Relaxed structures from a DFT study of Te on Sb's site at the Ga core of the 30° Shockley partial in GaSb (F-43m)

They can include metastable forms and reference structures, such as a clean host or a free molecule. Learned potentials proposed many of the starting structures, and made any amorphous part.

The defect in the dipole's cell (Ga288Sb287Te, charge -1), relaxed in r2SCAN:
576
Lattice="23.1983 -21.2788 1.0439 21.9976 21.2788 -0.9209 0 0 17.3492" pbc="T T T"
Sb 13.518 10.184 -0.385
Ga 31.074 11.069 -0.315
Sb 18.602 6.638 -0.193
Sb 26.126 6.629 -0.168
Ga 21.11 7.514 -0.161
Ga 28.619 7.51 -0.23
Sb 21.086 10.169 -0.174
Sb 28.592 10.16 -0.23
Ga 23.591 11.048 -0.17
Ga 16.042 11.056 -0.243
Sb 16.074 13.721 -0.217
Ga 26.094 14.59 -0.165
Sb 23.704 3.087 -0.078
Ga 18.669 3.984 -0.118
Ga 26.191 3.979 -0.113
Sb 23.595 13.704 -0.133
Ga 18.596 14.598 -0.142
Sb 26.123 17.244 -0.081
Ga 23.824 0.436 0.048
Sb 18.666 17.256 -0.049
Ga 21.186 18.155 -0.023
Ga 16.456 0.451 0.065
Sb 14.014 -0.482 0.164
Ga 14.037 -3.141 0.312
Ga 29.058 -3.106 0.251
Sb 34.242 -3.865 0.427
Ga 11.61 -6.821 0.502
Sb 11.626 -4.21 0.511
Sb 9.08 -7.58 0.639
Ga 34.205 -6.56 0.55
Ga 6.61 -3.13 0.776
Ga 36.789 -3.046 0.946
Sb 6.65 -0.456 0.939
Ga 4.214 0.478 1.048
Sb 44.596 -0.459 1.181
Ga 42.122 0.449 1.243
Sb 4.559 3.118 1.292
Sb 36.932 -0.394 1.395
Ga 7.114 3.986 1.359
Sb 7.177 6.648 1.473
Ga 37.317 4.054 1.614
Sb 37.351 6.694 1.655
Ga 9.715 7.502 1.69
Sb 12.363 3.043 1.841
Sb 34.821 3.226 1.807
Ga 32.361 7.572 1.793
Sb 32.343 10.208 1.824
Ga 12.254 11.098 1.758
Sb 14.808 6.636 1.87
Sb 29.886 6.647 1.93
Sb 17.312 10.178 1.938
Ga 27.339 11.039 1.949
Sb 10.363 -0.67 2.013
Ga 14.863 3.976 1.969
Ga 29.926 3.996 1.996
Sb 22.37 6.627 2.016
Ga 17.324 7.518 1.962
Ga 24.869 7.508 2.004
Sb 24.841 10.16 1.994
Ga 19.826 11.055 1.994
Sb 19.843 13.713 2.029
Sb 27.333 13.688 1.983
Ga 22.352 14.597 2.047
Te 32.489 -0.438 2.111
Sb 19.941 3.093 2.073
Sb 27.451 3.097 2.06
Ga 22.439 3.975 2.08
Sb 22.405 17.254 2.139
Ga 24.911 18.152 2.116
Sb 25.125 -0.455 2.206
Ga 20.095 0.445 2.244
Ga 27.609 0.449 2.159
Ga 22.763 -17.267 2.341
Sb 17.609 -0.447 2.293
Ga 12.734 0.442 2.283
Sb 20.26 -18.167 2.374
Sb 22.832 -14.612 2.425
Ga 25.344 -13.727 2.438
Ga 22.829 -6.643 2.438
Sb 22.767 -3.988 2.368
Ga 17.751 -3.099 2.397
Ga 25.267 -3.108 2.372
Ga 17.847 -13.709 2.493
Sb 17.852 -11.06 2.519
Sb 25.367 -11.069 2.466
Ga 20.351 -10.177 2.47
Ga 27.883 -10.189 2.516
Sb 20.327 -7.524 2.455
Sb 27.875 -7.527 2.489
Ga 15.315 -6.658 2.54
Sb 15.271 -4.007 2.489
Sb 30.335 -3.978 2.473
Ga 30.395 -6.647 2.577
Ga 10.336 -3.257 2.619
Ga 32.875 -3.159 2.567
Sb 32.941 -11.096 2.681
Ga 12.851 -10.214 2.659
Sb 12.835 -7.574 2.694
Sb 35.481 -7.499 2.746
Ga 34.849 0.727 2.7
Ga 7.826 -6.714 2.826
Sb 7.843 -4.073 2.889
Ga 38.014 -6.656 2.987
Ga 8.106 0.457 3
Sb 38.08 -3.995 3.084
Ga 40.624 -3.124 3.175
Sb 3.05 -0.46 3.221
Ga 0.578 0.455 3.285
Sb 40.885 -0.467 3.395
Ga 38.42 0.404 3.494
Sb 8.423 3.073 3.513
Sb 38.54 3.091 3.727
Ga 36.115 7.568 3.843
Ga 10.991 3.884 3.937
Sb 10.991 6.576 3.89
Ga 33.637 4.185 3.973
Sb 33.591 6.789 3.974
Ga 13.509 7.504 4.013
Sb 13.517 10.184 3.954
Ga 31.093 11.057 4.02
Sb 31.215 3.113 4.136
Sb 18.595 6.631 4.147
Ga 28.628 7.523 4.108
Sb 28.598 10.171 4.106
Ga 16.038 11.062 4.096
Sb 16.065 13.73 4.127
Sb 16.15 3.092 4.18
Ga 18.662 3.975 4.225
Ga 26.194 3.976 4.229
Sb 26.137 6.629 4.168
Ga 21.104 7.511 4.178
Sb 21.086 10.167 4.163
Ga 23.591 11.051 4.167
Sb 23.605 13.708 4.202
Ga 18.588 14.6 4.203
Ga 26.108 14.595 4.17
Sb 23.708 3.089 4.257
Sb 18.647 17.257 4.303
Sb 26.159 17.253 4.252
Ga 21.164 18.154 4.323
Sb 21.392 -0.451 4.397
Sb 28.792 -0.468 4.372
Ga 16.291 0.448 4.434
Ga 23.875 0.439 4.372
Ga 31.24 0.45 4.381
Sb 23.992 -18.163 4.501
Ga 26.514 -17.266 4.515
Ga 21.506 -3.102 4.528
Ga 19.024 -17.27 4.564
Sb 19.083 -14.614 4.641
Sb 26.592 -14.61 4.608
Ga 21.584 -13.725 4.604
Sb 21.597 -11.069 4.635
Ga 24.104 -10.187 4.633
Sb 24.085 -7.531 4.616
Ga 26.595 -6.656 4.645
Ga 19.076 -6.642 4.626
Sb 19.015 -3.991 4.562
Sb 26.534 -4 4.564
Ga 29.039 -3.114 4.616
Sb 13.795 -0.479 4.557
Ga 29.117 -13.729 4.677
Sb 29.153 -11.065 4.697
Ga 16.608 -10.178 4.7
Sb 16.583 -7.531 4.692
Ga 14.009 -3.123 4.655
Sb 14.121 -11.08 4.792
Ga 31.679 -10.184 4.826
Sb 31.695 -7.505 4.77
Ga 11.547 -6.647 4.85
Sb 34.276 -3.893 4.799
Ga 34.219 -6.585 4.883
Sb 11.522 -3.98 4.865
Sb 9.074 -7.575 4.977
Ga 6.669 -3.142 5.104
Sb 6.914 -0.479 5.214
Ga 34.889 0.692 5.217
Ga 36.842 -3.081 5.264
Ga 4.415 0.452 5.339
Sb 44.508 -0.457 5.551
Ga 42.03 0.451 5.63
Sb 4.586 3.108 5.619
Sb 37.189 -0.456 5.685
Ga 7.127 3.979 5.679
Sb 7.189 6.643 5.799
Ga 37.349 4.066 5.912
Sb 37.363 6.702 5.988
Ga 9.722 7.5 6.023
Sb 34.875 3.206 6.063
Ga 12.254 11.097 6.099
Sb 12.324 3.028 6.193
Sb 14.796 6.623 6.212
Ga 32.352 7.58 6.179
Sb 32.34 10.214 6.184
Ga 14.841 3.956 6.316
Ga 29.929 3.985 6.297
Sb 29.881 6.64 6.266
Ga 17.315 7.51 6.3
Ga 24.872 7.506 6.337
Sb 17.309 10.172 6.273
Sb 24.84 10.158 6.33
Ga 19.824 11.05 6.33
Ga 27.337 11.034 6.289
Sb 27.326 13.683 6.327
Sb 32.744 -0.395 6.417
Sb 19.947 3.092 6.408
Sb 27.45 3.09 6.4
Ga 22.443 3.974 6.418
Sb 22.373 6.627 6.351
Sb 19.848 13.708 6.362
Ga 22.357 14.597 6.379
Ga 24.921 18.159 6.439
Ga 20.12 0.444 6.541
Ga 27.571 0.438 6.545
Sb 22.416 17.253 6.466
Sb 17.641 -0.454 6.565
Sb 25.095 -0.459 6.572
Sb 20.244 -18.165 6.72
Ga 22.753 -17.267 6.684
Sb 22.761 -3.991 6.711
Ga 17.754 -3.105 6.722
Ga 25.26 -3.111 6.715
Sb 22.825 -14.611 6.765
Ga 17.857 -13.704 6.826
Ga 25.337 -13.721 6.777
Sb 25.366 -11.064 6.804
Ga 20.352 -10.176 6.811
Sb 20.324 -7.524 6.799
Sb 27.882 -7.522 6.827
Ga 22.824 -6.645 6.78
Sb 15.275 -4.013 6.808
Sb 30.37 -3.964 6.809
Ga 12.572 0.431 6.778
Sb 17.854 -11.056 6.859
Ga 27.884 -10.184 6.855
Ga 15.321 -6.663 6.865
Ga 30.401 -6.63 6.91
Ga 32.885 -3.038 6.87
Sb 32.942 -11.098 7.019
Ga 12.85 -10.22 6.961
Sb 12.838 -7.581 6.959
Sb 35.478 -7.502 7.094
Ga 10.305 -3.251 7.143
Ga 7.819 -6.723 7.17
Ga 38.007 -6.649 7.339
Sb 7.817 -4.085 7.261
Sb 38.061 -3.985 7.456
Ga 40.6 -3.114 7.529
Sb 3.104 -0.452 7.48
Ga 7.931 0.482 7.502
Ga 0.629 0.457 7.562
Sb 10.289 -0.662 7.758
Sb 40.768 -0.449 7.793
Ga 38.286 0.493 7.942
Sb 8.386 3.092 7.866
Sb 38.511 3.148 8.081
Sb 10.983 6.579 8.232
Ga 36.111 7.571 8.178
Ga 10.971 3.891 8.287
Ga 33.637 4.014 8.289
Sb 33.627 6.669 8.298
Sb 13.519 10.183 8.292
Ga 13.503 7.505 8.353
Ga 28.62 7.504 8.445
Sb 28.592 10.155 8.444
Ga 16.042 11.056 8.433
Ga 31.073 11.069 8.36
Sb 16.169 3.089 8.514
Sb 31.172 3.127 8.473
Sb 18.602 6.638 8.482
Sb 26.126 6.626 8.507
Ga 21.11 7.514 8.514
Sb 21.086 10.169 8.501
Ga 23.59 11.049 8.505
Sb 16.075 13.721 8.46
Sb 23.594 13.705 8.542
Ga 18.597 14.598 8.533
Ga 26.093 14.591 8.509
Ga 31.386 0.487 8.558
Sb 23.706 3.085 8.597
Ga 18.669 3.984 8.558
Ga 26.195 3.975 8.566
Sb 26.122 17.245 8.593
Sb 18.668 17.256 8.628
Sb 21.34 -0.451 8.747
Sb 28.903 -0.45 8.682
Ga 23.827 0.434 8.724
Ga 16.455 0.451 8.741
Ga 21.186 18.156 8.654
Sb 24.004 -18.162 8.831
Ga 26.525 -17.267 8.84
Sb 14.013 -0.483 8.839
Ga 19.019 -17.266 8.912
Sb 26.598 -14.61 8.937
Ga 21.581 -13.724 8.945
Sb 18.999 -3.988 8.903
Sb 26.546 -3.99 8.898
Ga 21.492 -3.102 8.867
Ga 29.055 -3.1 8.939
Sb 19.078 -14.61 8.983
Ga 29.125 -13.738 9.008
Sb 21.601 -11.068 8.973
Sb 29.155 -11.07 9.032
Ga 16.594 -10.184 9.038
Ga 24.107 -10.184 8.972
Sb 16.566 -7.534 9.033
Sb 24.092 -7.528 8.952
Ga 19.06 -6.641 8.966
Ga 26.602 -6.647 8.98
Ga 14.036 -3.142 8.987
Sb 14.096 -11.061 9.13
Sb 31.69 -7.501 9.107
Sb 34.234 -3.877 9.118
Ga 31.678 -10.181 9.161
Ga 11.609 -6.822 9.177
Ga 34.208 -6.563 9.22
Sb 11.625 -4.211 9.186
Sb 9.079 -7.58 9.313
Ga 6.61 -3.13 9.45
Ga 36.779 -3.036 9.617
Sb 6.649 -0.455 9.613
Ga 4.212 0.478 9.722
Sb 44.597 -0.458 9.855
Ga 42.123 0.448 9.919
Sb 4.56 3.118 9.966
Ga 7.115 3.986 10.033
Sb 36.942 -0.387 10.077
Sb 7.178 6.648 10.147
Ga 37.316 4.062 10.292
Sb 37.354 6.699 10.329
Ga 9.716 7.503 10.364
Ga 12.254 11.102 10.433
Sb 12.364 3.041 10.514
Sb 34.831 3.225 10.49
Sb 14.808 6.636 10.546
Ga 32.36 7.569 10.467
Sb 32.342 10.206 10.497
Ga 14.863 3.976 10.646
Sb 29.886 6.64 10.603
Ga 17.324 7.518 10.637
Sb 17.312 10.178 10.614
Ga 27.338 11.04 10.621
Sb 10.362 -0.67 10.688
Sb 19.942 3.092 10.747
Sb 27.458 3.091 10.735
Ga 29.938 3.987 10.669
Sb 22.37 6.627 10.69
Ga 24.869 7.507 10.678
Sb 24.841 10.16 10.668
Ga 19.825 11.055 10.669
Sb 19.843 13.713 10.705
Sb 27.333 13.689 10.656
Ga 22.352 14.598 10.723
Sb 32.52 -0.433 10.797
Ga 27.614 0.439 10.836
Ga 22.439 3.974 10.755
Sb 22.406 17.254 10.815
Ga 24.911 18.153 10.792
Sb 25.126 -0.455 10.883
Ga 20.096 0.445 10.918
Ga 22.763 -17.267 11.017
Sb 22.764 -3.989 11.042
Ga 25.264 -3.107 11.046
Sb 17.61 -0.448 10.967
Ga 12.734 0.441 10.958
Sb 20.26 -18.167 11.052
Sb 22.832 -14.613 11.101
Ga 25.343 -13.728 11.112
Sb 25.366 -11.07 11.142
Ga 20.351 -10.177 11.145
Sb 20.326 -7.525 11.129
Ga 22.827 -6.643 11.113
Sb 30.347 -3.978 11.148
Ga 17.75 -3.1 11.072
Ga 17.849 -13.706 11.168
Sb 17.853 -11.059 11.194
Ga 27.881 -10.19 11.19
Sb 27.873 -7.53 11.164
Ga 15.314 -6.659 11.214
Ga 30.388 -6.639 11.249
Sb 15.271 -4.008 11.163
Ga 32.855 -3.052 11.211
Ga 12.849 -10.216 11.333
Ga 10.336 -3.258 11.294
Ga 34.811 0.711 11.316
Sb 32.941 -11.095 11.355
Sb 12.834 -7.576 11.368
Sb 35.479 -7.496 11.421
Ga 7.826 -6.713 11.5
Sb 7.843 -4.072 11.563
Ga 38.012 -6.651 11.66
Ga 8.105 0.457 11.674
Sb 38.072 -3.99 11.755
Ga 40.619 -3.124 11.849
Sb 3.049 -0.459 11.896
Ga 0.576 0.455 11.961
Sb 40.891 -0.469 12.072
Ga 38.427 0.4 12.173
Sb 8.425 3.074 12.187
Sb 38.536 3.089 12.402
Ga 36.112 7.567 12.517
Ga 10.993 3.883 12.609
Ga 33.623 4.181 12.646
Sb 10.992 6.576 12.564
Sb 33.591 6.786 12.647
Sb 13.516 10.188 12.63
Ga 13.509 7.506 12.688
Ga 31.093 11.058 12.693
Sb 31.207 3.101 12.818
Sb 18.596 6.631 12.821
Sb 26.138 6.629 12.841
Ga 28.627 7.527 12.775
Sb 21.087 10.167 12.837
Sb 28.597 10.175 12.778
Ga 16.038 11.065 12.771
Ga 23.592 11.051 12.841
Sb 16.062 13.732 12.8
Ga 26.109 14.595 12.845
Sb 16.152 3.09 12.854
Sb 23.709 3.089 12.931
Ga 18.663 3.974 12.899
Ga 26.196 3.976 12.898
Ga 21.105 7.511 12.852
Sb 23.606 13.708 12.877
Ga 18.586 14.6 12.877
Sb 26.16 17.253 12.926
Ga 23.876 0.439 13.047
Ga 31.267 0.423 12.97
Sb 18.645 17.258 12.977
Ga 21.163 18.154 12.999
Sb 21.392 -0.451 13.072
Sb 28.802 -0.454 13.057
Ga 16.292 0.446 13.109
Sb 23.993 -18.163 13.177
Ga 19.02 -17.27 13.24
Ga 26.515 -17.265 13.189
Sb 19.015 -3.992 13.236
Sb 26.535 -3.997 13.236
Ga 21.504 -3.102 13.202
Sb 13.796 -0.481 13.231
Sb 19.083 -14.614 13.316
Sb 26.593 -14.609 13.283
Ga 21.583 -13.725 13.279
Sb 21.597 -11.068 13.31
Ga 24.103 -10.186 13.307
Sb 24.085 -7.53 13.29
Ga 26.594 -6.653 13.317
Ga 19.075 -6.643 13.301
Ga 14.01 -3.125 13.33
Ga 29.038 -3.101 13.276
Ga 29.118 -13.728 13.351
Sb 29.154 -11.063 13.371
Ga 16.607 -10.179 13.375
Sb 16.583 -7.532 13.367
Sb 31.696 -7.5 13.44
Sb 34.248 -3.874 13.445
Sb 14.12 -11.081 13.467
Ga 31.68 -10.179 13.499
Ga 11.547 -6.647 13.523
Sb 11.522 -3.98 13.539
Ga 34.215 -6.561 13.551
Sb 9.074 -7.575 13.651
Ga 6.67 -3.141 13.779
Ga 34.91 0.713 13.829
Ga 36.817 -3.081 13.93
Sb 6.914 -0.478 13.889
Ga 4.415 0.453 14.014
Sb 44.509 -0.457 14.23
Ga 42.031 0.451 14.306
Sb 4.587 3.11 14.294
Sb 37.184 -0.46 14.356
Ga 7.129 3.98 14.354
Sb 7.189 6.645 14.474
Ga 37.346 4.07 14.585
Sb 34.875 3.208 14.732
Sb 37.365 6.705 14.662
Ga 9.723 7.502 14.696
Ga 32.353 7.583 14.849
Ga 12.252 11.106 14.774
Sb 12.325 3.027 14.867
Sb 14.797 6.623 14.886
Sb 29.877 6.656 14.938
Sb 17.31 10.172 14.946
Sb 32.341 10.216 14.858
Ga 14.843 3.956 14.989
Ga 29.924 4.006 14.952
Sb 22.374 6.627 15.025
Ga 17.316 7.51 14.974
Ga 24.872 7.507 15.009
Sb 24.84 10.158 15.004
Ga 19.825 11.049 15.004
Ga 27.337 11.035 14.962
Sb 19.848 13.708 15.036
Sb 27.327 13.684 15.002
Sb 32.757 -0.383 15.062
Sb 19.948 3.092 15.083
Sb 27.451 3.097 15.074
Ga 22.443 3.975 15.09
Ga 22.357 14.596 15.054
Sb 22.416 17.253 15.14
Ga 24.922 18.158 15.114
Sb 17.642 -0.454 15.239
Ga 20.12 0.444 15.215
Ga 27.569 0.446 15.21
Sb 25.095 -0.456 15.25
Sb 20.243 -18.165 15.394
Ga 22.752 -17.266 15.358
Sb 22.825 -14.611 15.44
Sb 22.762 -3.989 15.385
Ga 17.755 -3.105 15.397
Ga 25.26 -3.108 15.385
Ga 17.858 -13.701 15.5
Ga 25.337 -13.72 15.452
Sb 17.855 -11.054 15.534
Sb 25.367 -11.062 15.479
Ga 20.353 -10.174 15.485
Ga 27.884 -10.182 15.529
Sb 20.325 -7.522 15.473
Sb 27.883 -7.519 15.499
Ga 15.322 -6.663 15.54
Ga 22.826 -6.642 15.454
Sb 15.276 -4.013 15.483
Sb 30.37 -3.96 15.471
Ga 32.878 -3.018 15.529
Ga 12.572 0.43 15.452
Ga 12.851 -10.218 15.635
Sb 12.839 -7.58 15.634
Ga 30.402 -6.627 15.58
Sb 32.942 -11.096 15.692
Sb 35.471 -7.488 15.765
Ga 7.82 -6.723 15.844
Ga 10.305 -3.251 15.818
Sb 7.818 -4.085 15.936
Ga 38.005 -6.646 16.012
Sb 38.053 -3.982 16.12
Ga 40.595 -3.114 16.201
Sb 3.105 -0.452 16.156
Ga 0.63 0.457 16.238
Ga 7.932 0.482 16.177
Sb 10.289 -0.661 16.433
Sb 40.766 -0.45 16.47
Sb 8.387 3.093 16.542
Ga 38.281 0.491 16.602
Sb 38.507 3.145 16.751
Ga 33.646 4.026 16.947
Sb 10.983 6.58 16.906
Ga 36.114 7.575 16.852
Ga 10.973 3.892 16.96
Sb 33.629 6.678 16.972
Ga 13.504 7.505 17.026
Ga 31.341 0.544 17.11
Sb 31.169 3.174 17.142
Sb 16.169 3.089 17.187
Sb 21.338 -0.45 17.422
Sb 28.897 -0.453 17.36
Sb 24.005 -18.162 17.505
Ga 26.525 -17.266 17.515
Ga 21.494 -3.101 17.542
Ga 19.016 -17.265 17.585
Sb 26.598 -14.609 17.611
Ga 21.581 -13.723 17.619
Sb 21.601 -11.067 17.647
Ga 24.108 -10.183 17.646
Sb 24.094 -7.526 17.626
Ga 19.061 -6.64 17.641
Sb 19.002 -3.987 17.577
Sb 26.546 -3.987 17.57
Sb 19.078 -14.609 17.657
Ga 29.125 -13.737 17.683
Sb 29.155 -11.069 17.706
Ga 16.596 -10.182 17.713
Sb 16.568 -7.532 17.708
Ga 26.605 -6.645 17.653
Sb 14.098 -11.058 17.805
Ga 31.679 -10.181 17.836
Sb 31.69 -7.501 17.779
